{"compound": "C14H16NiO2P2Se4", "space_group": "P-1", "method": "r2SCAN+rVV10", "zz component of the O electric-field-gradient tensor in its principal axis system [×10²¹ V/m²]": 14.8, "asymmetry parameter η of the O EFG tensor": 0.65, "O quadrupolar coupling magnitude [MHz]": 9.13, "highest O NQR frequency [MHz]": 2.56}
{"compound": "ZrCoPtZn", "space_group": "F-43m", "method": "r2SCAN meta-GGA", "incompressibility [GPa]": 165}
{"compound": "Sr2Pd4InSn", "space_group": "P-3m1", "method": "r2SCAN meta-GGA", "Re εr at 633 nm wavelength": -3.2, "Im(ε) at 633 nm": 6.2}
{"compound": "CoMg6O8Zn", "space_group": "P4/mmm", "method": "r2SCAN+U", "max. atomic-sphere spin moment ms [μ_B]": 2.58}
{"compound": "Ba3SrCa2Te6", "space_group": "C2/m", "method": "r2SCAN+rVV10", "Ca quadrupolar coupling magnitude [MHz]": 0.296, "highest Ca NQR frequency [MHz]": 0.063}
{"compound": "Al4Fe5Si", "space_group": "P4/mmm", "method": "r2SCAN meta-GGA", "density ρ [g/cm³]": 5.77}
{"compound": "CuC4N2H4Cl2", "space_group": "C2/m", "method": "r2SCAN+rVV10", "mean Cu spin magnetic moment including the spin polarization it induces [μ_B]": 1}
{"compound": "Al2Ga4Sr3", "space_group": "P-6m2", "method": "r2SCAN meta-GGA", "ρλ figure of merit along the worst transport axis [×10⁻¹⁶ Ω m²]": 42.9}
{"compound": "AgCo(SO4)2", "space_group": "C2/m", "method": "r2SCAN+U", "max. atomic-sphere spin moment ms [μ_B]": 2.64}
{"compound": "BiCaPd2", "space_group": "Fm-3m", "method": "r2SCAN meta-GGA", "incompressibility [GPa]": 85}
{"compound": "SiV2", "space_group": "Pnma", "method": "r2SCAN meta-GGA", "σ_abs/V for a small spherical nanoparticle in water at λ = 400–700 nm [μm²/μm³]": 11, "σ_abs/V for a small spherical nanoparticle in water at λ = 700–1350 nm [μm²/μm³]": 4.2}
{"compound": "gallium selenite", "space_group": "P63/m", "method": "r2SCAN meta-GGA", "incompressibility [GPa]": 50}
{"compound": "CoGe2Ti", "space_group": "Pbam", "method": "r2SCAN meta-GGA", "3d-projected local density of states at the Fermi level per eV per titanium atom": 0.98, "3d-projected local density of states at the Fermi level per eV per cobalt atom": 0.84, "4s-projected local density of states at the Fermi level per eV per germanium atom": 0.033, "4p-projected local density of states at the Fermi level per eV per germanium atom": 0.16}
{"compound": "F8SnSr2", "space_group": "C2/m", "method": "r2SCAN meta-GGA", "effective mass of holes in the c direction [m0]": 1.0}
{"compound": "KPSr", "space_group": "Pnma", "method": "r2SCAN+rVV10", "effective mass of electrons along the crystallographic a axis [m0]": 0.26, "effective electron mass in the b direction [m0]": 0.27, "me* along c [m0]": 0.28}
{"compound": "BaSrBiSbO6", "space_group": "P-1", "method": "r2SCAN meta-GGA", "shortest Sb–O bond length [Å]": 2.00, "shortest Bi–O bond length [Å]": 2.31, "shortest Sr–O bond length [Å]": 2.55, "shortest Ba–O bond length [Å]": 2.69}